Simulation summary

PBEsol gives PdFeAs in P4/nmm (lattice parameters set to FePdP values) a net spin moment of 0.30 μ_B/atom.

PET-OMat-S (machine-learned potential) predicts that SnAl$_2$Fe$_3$ in P$\bar{3}$m1 has a G$_{Hill}$ of 79.66 GPa, a Young's modulus (Voigt–Reuss–Hill average) of 204.0 GPa, a stiffness matrix element C11 of 275.8 GPa, a stiffness matrix element C12 of 102.9 GPa, a stiffness matrix element C13 of 89.59 GPa and a stiffness matrix element C33 of 278.4 GPa.

PBEsol gives TaW6Al in P4/mmm an electronic density of states near the Fermi level (within about 0.2 eV) of 0.731 states/eV per atom.

PET-MAD-S 1.6+D3(BJ) (machine-learned potential) gives Sc3GaAl2N6 in Cm (-0.8% uniaxial strain along [001]) a total energy per atom referenced to zero strain of 0.653 meV/atom and a σ (uniaxial, tension positive) of -2.143 GPa.